DD-RSH-CAM gives the point defect W_Li in ferroelectric LiNbO3 (remark: spin-orbit coupling matters here, and is left out; less sure for a partly filled d or f shell; a charge may not be stable) a charge-state transition level (4+/3+) referenced to the VBM of 4.37 eV, a charge-state transition level (4+/3+) under the CBM of 1.92 eV, a charge-state transition level (3+/2+) referenced to the VBM of 4.53 eV, a charge-state transition level (3+/2+) under the CBM of 1.76 eV, a charge-state transition level (2+/1+) referenced to the VBM of 4.89 eV and a charge-state transition level (2+/1+) under the CBM of 1.40 eV.